First-principles data

- Ba2AgCu (space group R3m, rhombohedral): DFT-PBEsol wavenumber of the lowest-lying optical phonon at the Brillouin zone centre (negative if imaginary) 48.45 1/cm
- SrCoSi (space group P4/nmm, tetragonal): DFT-r2SCAN wavenumber of the lowest-lying optical phonon at the Brillouin zone centre (negative if imaginary) 92.29 1/cm
- Lu2HfO5 (space group C2/c, monoclinic), on the lattice of Lu2TiO5: SevenNet-l3i5 (machine-learned potential) wavenumber of the lowest-lying optical phonon at the Brillouin zone centre (negative if imaginary) 72.32 1/cm
- Pb3ZnSe4 (space group P4/mmm, tetragonal): DFT-PBEsol wavenumber of the lowest-lying optical phonon at the Brillouin zone centre (negative if imaginary) -116.0 1/cm
- La3Sn2Ga (space group P-3m1, trigonal): PET-MAD-S 1.6 (machine-learned potential) wavenumber of the lowest-lying optical phonon at the Brillouin zone centre (negative if imaginary) 45.88 1/cm
- trigonal BaSi2 (space group P-3m1), -1.2% uniaxial strain along [0001]: PET-OMat-S (machine-learned potential) wavenumber of the lowest-lying optical phonon at the Brillouin zone centre (negative if imaginary) 135.7 1/cm
- Co2NiGe2 (space group R3m), at 12 GPa: DFT-r2SCAN wavenumber of the lowest-lying optical phonon at the Brillouin zone centre (negative if imaginary) 152.2 1/cm
- AlGa4N5 (space group I4/m): DFT-PBEsol wavenumber of the lowest-lying optical phonon at the Brillouin zone centre (negative if imaginary) 172.9 1/cm, average high-frequency dielectric constant 7.492, static refractive index n(0) averaged over directions 2.737, ne − no 0.014; vs measured: Al0.2Ga0.8N (alloy, P63mc): electronic permittivity = 4.77 (film, in the basal plane, strained on GaN, infrared reflectance fit)
- LaLuAg2Cu2Zn6 (space group Imm2, orthorhombic), +1.6% biaxial strain in the (010) plane: DFT-PBEsol wavenumber of the lowest-lying optical phonon at the Brillouin zone centre (negative if imaginary) 49.28 1/cm
- BaCa2O3 (space group Immm, orthorhombic), on the lattice of BaSr2O3: DFT (LDA) wavenumber of the lowest-lying optical phonon at the Brillouin zone centre (negative if imaginary) -164.8 1/cm
- Zr3PtRh2Zn3 (space group P-62m, hexagonal): PET-OMat-S (machine-learned potential) wavenumber of the lowest-lying optical phonon at the Brillouin zone centre (negative if imaginary) 88.52 1/cm
- CaB2O4 (space group Cccm): SevenNet-0 (machine-learned potential) wavenumber of the lowest-lying optical phonon at the Brillouin zone centre (negative if imaginary) 112.8 1/cm
- SnGe5 (space group Imm2, orthorhombic), +4.5% biaxial strain in the (010) plane, other dimensions held: DFT (LDA) wavenumber of the lowest-lying optical phonon at the Brillouin zone centre (negative if imaginary) 68.32 1/cm
- Pb3Sn2CdTe6 (space group C2/m, monoclinic): DFT-PBEsol wavenumber of the lowest-lying optical phonon at the Brillouin zone centre (negative if imaginary) 22.30 1/cm
- Ti3Mn2Pd (space group P4/mmm, tetragonal), on the lattice of Hf3Mn2Pd: SevenNet-0 (machine-learned potential) wavenumber of the lowest-lying optical phonon at the Brillouin zone centre (negative if imaginary) -66.75 1/cm
- ordered Mg0.75Cd0.25O (space group P-43m, cubic): WC wavenumber of the lowest-lying optical phonon at the Brillouin zone centre (negative if imaginary) 133.9 1/cm
- W3S8O (space group Cmmm): vdW-DF-cx wavenumber of the lowest-lying optical phonon at the Brillouin zone centre (negative if imaginary) -456.3 1/cm
- Cd3In2GaP3Se3 (space group Cm, monoclinic): MACE-MPA-0+D3(BJ) (machine-learned potential) wavenumber of the lowest-lying optical phonon at the Brillouin zone centre (negative if imaginary) 42.34 1/cm
- Mg2Pd3Sn (space group P-3m1, trigonal): DFT-PBEsol wavenumber of the lowest-lying optical phonon at the Brillouin zone centre (negative if imaginary) 84.60 1/cm, basal-plane resistivity due to electron-phonon scattering at 300 K 8.806 μΩ·cm, phonon-limited resistivity along the c axis at 300 K 8.330 μΩ·cm, λe-ph 0.333, electronic mean free path at T = 300 K 13.04 nm
- Cs2K2ZnSb2 (space group R-3m, rhombohedral): SOGGA wavenumber of the lowest-lying optical phonon at the Brillouin zone centre (negative if imaginary) 26.39 1/cm
- TaCo2Sb2 (space group P-3m1, trigonal): PET-OMat-S (machine-learned potential) wavenumber of the lowest-lying optical phonon at the Brillouin zone centre (negative if imaginary) 90.18 1/cm
- Na2SnTeO6 (space group R3, rhombohedral): SevenNet-l3i5 (machine-learned potential) wavenumber of the lowest-lying optical phonon at the Brillouin zone centre (negative if imaginary) 128.7 1/cm
- ordered Sc0.6In0.2Al0.2N (space group R3m, rhombohedral): DFT-PBEsol wavenumber of the lowest-lying optical phonon at the Brillouin zone centre (negative if imaginary) 101.7 1/cm, average high-frequency dielectric constant 9.029, directionally averaged lattice thermal conductivity κL at 300 K 9.642 W/m-K, lattice thermal conductivity κ⊥ (normal to c) at 300 K 11.00 W/m-K, lattice thermal conductivity κL along c at 300 K 6.931 W/m-K, directionally averaged lattice thermal conductivity at 300 K without isotope scattering 9.648 W/m-K
- Pb4SnTe5 (space group Immm, orthorhombic): PET-OMAD-S (machine-learned potential) wavenumber of the lowest-lying optical phonon at the Brillouin zone centre (negative if imaginary) 22.88 1/cm